## Ia-3 Dy2O3(110) on Fm-3m Cs2SnCl6(110)
r²SCAN+rVV10 with HSE06 band edges results
remark: 4f levels left out
ΔE_v (Dy2O3 relative to Cs2SnCl6): 1.79 eV
ΔE_c (Dy2O3 relative to Cs2SnCl6): 3.36 eV

## F-43m GaAs(100) on P21/m HfSe3(001)
r²SCAN+rVV10 with HSE06 band edges results
ΔE_v (GaAs relative to HfSe3): 0.387 eV
ΔE_c (GaAs relative to HfSe3): 0.866 eV

## scheelite-type ZrGeO4(112) with a hexagonal MnTe(11-20) overlayer, coincidence cell 2
r²SCAN+rVV10 with HSE06 band edges results
ΔE_v (MnTe relative to ZrGeO4): 4.63 eV
ΔE_c (MnTe relative to ZrGeO4): -0.127 eV

## anti-Ruddlesden–Popper Ca4Bi2O(001) with an InSe(0001) (P-6m2) overlayer
r²SCAN+rVV10 with HSE06 band edges results
ΔE_v (InSe relative to Ca4Bi2O): -1.72 eV
ΔE_c (InSe relative to Ca4Bi2O): -1.54 eV